DFT results

Within HSE06, an Al vacancy near the interface of SiO2 on the polar faces of Al0.25Ga0.75N (0.6 Å into the Al0.25Ga0.75N from interface 1, the metal face, (0001), of Al0.25Ga0.75N against SiO2, at a site bonded to 3 N + 1 O) (remark: one site in one model; one charge is only metastable; the defect moves or rebonds away from this site; includes a wider rearrangement of the stack; not converged with the cell's size; this method missed its lab check) is found to have a transition level above valence band of Al0.25Ga0.75N (+4/+3) of -0.05 eV, a transition level below conduction band of Al0.25Ga0.75N (+4/+3) of 3.77 eV, a transition level above valence band of amorphous SiO2 (+4/+3) of 0.93 eV and a transition level below conduction band of amorphous SiO2 (+4/+3) of 6.54 eV.